DFT results

Task: estimate the transition-state theory on r2SCAN+rVV10 result for (cyclopentadienyl)tris(dimethylamido)zirconium adsorbed on a full inhibitor layer of butanethiol (bound by BuSH + OH* → C4H9S* + H2O; 3.3 per nm²) on amorphous HfO$_{2}$ with 6.7×10¹⁴ OH/cm² (supercell area 1.19 nm², p$_{gas}$ = 10 Pa) (remark: not checked against measurements; one patch of a glass that a learned potential made; with estimated vibrations).
Answer: log10 of the equilibrium site occupancy (fraction of sites) by the intact molecule at 250 °C, neglecting reactions -8.2